crystal  space group  system  theory  result
K2CoNpO6  I4/mmm  -  r2SCAN+U  formation energy per atom -2.06 eV atom⁻¹
C15H16N2O3  P-1  -  r2SCAN+rVV10  V/N 9.1 Å^3/atom
C10H14N2O6  C2  -  r2SCAN+rVV10  mean Bader charge on carbon atoms 0.70 e; mean Bader charge on hydrogen atoms 0.20 e; mean Bader charge on oxygen atoms -1.20 e; mean Bader charge on nitrogen atoms -1.29 e
BaVF5  P212121  -  r2SCAN+U  number of electrons in occupied 5p states per Ba atom 6.0; Ba 5p-band center vs. VBM (occupied states) -11.55 eV; number of electrons in occupied 3d states per V atom 2.9; V 3d-band center vs. VBM (occupied states) -2.35 eV; number of electrons in occupied 2p states per F atom 5.7; F 2p-band center vs. VBM (occupied states) -4.64 eV
BrCl6Rb2Sb  P-1  -  r2SCAN+rVV10  Br 4p-band center vs. VBM (occupied states) -0.43 eV; number of electrons in occupied 3p states per Cl atom 5.4; Cl 3p-band center vs. VBM (occupied states) -2.76 eV
F4H2Pb  Fddd  -  r²SCAN  formation energy per atom -2.06 eV atom⁻¹
Mg2SnVO6  P1  -  r2SCAN+U  average electron effective mass 2.20 mₑ
CrAsTe  P213  -  r²SCAN  number of electrons in occupied 5s states per Te atom 1.8; Te 5s-band center vs. VBM (occupied states) -11.24 eV; number of electrons in occupied 5p states per Te atom 4.2; Te 5p-band center vs. VBM (occupied states) -2.95 eV
NiIrSe4  P2/m  -  r2SCAN+rVV10  V_zz(Ni) 2.45 ×10²¹ V/m²; Ni quadrupolar asymmetry parameter η_Q 0.32; magnitude of the Ni quadrupole coupling constant 9.58 MHz; maximum nickel nuclear quadrupole resonance (NQR) frequency 4.87 MHz
Co2MgNb2  P4/mbm  -  r²SCAN  CIE 1976 lightness 79; CIELAB a* (+ red, − green) 0.00; colour coordinate b* -1; metric chroma C*_ab 1
Ca4O11Ti4  Pm  -  r2SCAN+U  modulus of rigidity 71.6 GPa; E 184 GPa; Poisson's ratio 0.28; calculated density 3.88 g/cm^3; B 142 GPa; universal anisotropy 0.25
Au3O6Tl  C2/m  -  r2SCAN+rVV10  effective mass m_n* for electrons 28° away from [101] 0.77 mₑ; effective mass m_n* for electrons 20° away from [10−1] 1.9 mₑ; m_e*[010] 2.6 mₑ
Br6Cs2InNp  Pmmn  237Np Mössbauer spectrum  r²SCAN  Np IS vs. NpAl2 28 mm/s
CdCl4Pd  P21/c  -  r2SCAN+rVV10  energy above the convex hull 38 meV/atom; atomization energy per atom 2.87 eV atom⁻¹; calculated density 4.29 g/cm^3
Ga2LaRh  Cmcm  -  r²SCAN  imaginary part of the dielectric constant due to interband transitions at 3 eV 13; imaginary part of the dielectric constant due to interband transitions at 5 eV 8.3
RbH2PO3Se  Cm  -  r²SCAN  V/N 16.1 Å^3/atom